{"compound": "HfTi2Ni4Sb4", "space_group": "I-42m, No. 121", "method": "r²SCAN", "average electron effective mass [m_e]": 1.20}
{"compound": "K2TlTaO4", "space_group": "Fmm2, No. 42", "method": "r²SCAN", "average electron effective mass [m_e]": 2.30}
{"compound": "C20H28Ag2N4O10S2", "space_group": "P-1", "method": "r2SCAN+rVV10", "average electron effective mass [m_e]": 2.80}
{"compound": "thallium hexafluorosilicate", "space_group": "Fm-3m, No. 225", "method": "r²SCAN", "average electron effective mass [m_e]": 0.55}
{"compound": "BaCu2ZrSe4", "space_group": "I222, No. 23", "method": "r2SCAN+rVV10", "average electron effective mass [m_e]": 0.64}
{"compound": "Fr2GeCl4", "space_group": "I4/mmm, No. 139", "method": "r2SCAN+rVV10", "average electron effective mass [m_e]": 0.34}
{"compound": "Mg6ZnFeO8", "space_group": "P4/mmm", "method": "r2SCAN+U", "average electron effective mass [m_e]": 0.37}
{"compound": "YAuS2", "space_group": "P63/mmc, No. 194", "method": "r2SCAN+rVV10", "average electron effective mass [m_e]": 0.58}
{"compound": "cesium monosilicide", "space_group": "P-43n, No. 218", "method": "r²SCAN", "average electron effective mass [m_e]": 1.60}
{"compound": "C7H14N4O5S", "space_group": "P1, No. 1", "method": "r2SCAN+rVV10", "average electron effective mass [m_e]": 3.30}
{"compound": "K3NdSm2S6", "space_group": "C2/m, No. 12", "method": "r2SCAN+rVV10", "average electron effective mass [m_e]": 0.56}
{"compound": "K4W2OCl10", "space_group": "I4/mmm, No. 139", "method": "r2SCAN+U+rVV10", "average electron effective mass [m_e]": 9.60}